hybrid DFT (HSE06) gives cubic MgHfPd₂ (No. 225) ((111) plane strained biaxially by +3%) a calculated electronic band gap of 0.00 eV.